Calculated properties

Hf$_{4}$TiSSe$_{9}$ (Cm); HSE06+D3; mean Ti-site bond distance (CN = 6) 2.531 Å
TiPt$_{2}$SSe$_{5}$ (Cm); HSE06+D3; mean Ti-site bond distance (CN = 6) 2.513 Å
MoTi$_{3}$S$_{6}$Se$_{2}$ (C2/m); DFT-r2SCAN; mean Ti-site bond distance (CN = 6) 2.456 Å
TaTi$_{2}$Se$_{6}$ (C2/m); r2SCAN+D3(BJ); mean Ti-site bond distance (CN = 6) 2.554 Å
Ti$_{4}$S$_{2}$Te$_{3}$Se$_{3}$ (Pm); r2SCAN+rVV10; mean Ti-site bond distance (CN = 6) 2.620 Å
HfSn2TiS8 (C2/m); DFT-r2SCAN; mean Ti-site bond distance (CN = 6) 2.464 Å